At the ωB97X-D3(BJ) level, an intermediate of the gas-phase ligand exchange Cu(Me-amd) + Zn(C2H5)2 → Cu(C2H5) + Zn(Me-amd)(C2H5) (singlet, with both the old and the new bonds; Me-amd: N,N'-dimethylacetamidinate) shows a d(Zn–N) for the bond formed by the reaction of 2.02 Å and a Mayer bond order (MBO) of the Zn–N bond created during the reaction of 0.61.